Simulation summary

Within r2SCAN+rVV10 shifted to the HSE06 gap, AgLaSeTe (No. 166) is found to have a refractive index at long wavelengths of 2.84, an electronic permittivity of 8.08, a refractive index at 589 nm of 3.22, a birefringence at long wavelengths of 0.055, a birefringence at 589 nm of 0.116 and an onset of direct absorption at 1 per μm of 2.43 eV.
La6Mg23S (No. 225) was studied in r2SCAN, where its nearest neighbours (La–S) equals 2.94 Å and its nearest neighbours (Mg–Mg) equals 2.98 Å.
BaBiO6Ta (No. 163) was studied in r2SCAN, where its mean Bader charge (Ba) equals 1.71 e, its mean Bader charge (Bi) equals 2.61 e, its mean Bader charge (Ta) equals 3.00 e and its mean Bader charge (O) equals -1.22 e.
Within r2SCAN+rVV10, AgBaSb (No. 194) is found to have an electrons per atom (filled shells, Ba 5p) of 6.0, a band centre from the valence band top (filled shells, Ba 5p) of -14.06 eV, an electrons per atom (filled shells, Ag 4d) of 9.9, a band centre from the valence band top (filled shells, Ag 4d) of -5.18 eV, an electrons per atom (filled shells, Sb 5s) of 1.7 and a band centre from the valence band top (filled shells, Sb 5s) of -9.46 eV.